{"compound": "bare Ru(0001)", "system": "surface Ru atom (bonded to 9 Ru, and to C of the adsorbate; level with the adsorbate-free surface's top heavy atom) beside intact adsorbed (benzene)(1,3-cyclohexadiene)ruthenium, coverage 0.99 per nm²", "method": "r²SCAN on r²SCAN+rVV10 geometries", "remark": "partly dissociated, with a bond stretched by over 18%; at best metastable, as a reacted form is lower", "Bader charge of Ru (ground state) [e]": 0.12, "Bader charge of Ru (with the core hole, counting its charge) [e]": -0.20}